DFT results

When cubic PtCuSb (110) [No. 216] (thickness t = 12.9 Å) is calculated with PBEsol, the calculated Eg is 0.00 eV.
We ran PBEsol+DMFT on tetragonal Mn5B2Ge [No. 140] and found that its calculated Eg is 0.00 eV.
We ran HSE06 on a (10-10) surface slab of WV2 (t_film ≈ 11 Å, surface ∥ parent {211}_cubic, outermost V → Nb) and found that its calculated Eg is 0.00 eV.
When hexagonal GaInO3 [No. 169] is calculated with HSE06, the calculated Eg is 3.61 eV. Experimentally, GaInO3 (β-Ga2O3 type, C2/m) has a band gap of 3.3 eV (approximate).